AgZn<sub>2</sub>InPo<sub>4</sub> (101) [I-42m, tetragonal] / DFT-r2SCAN / specific surface energy: 0.29 J m⁻²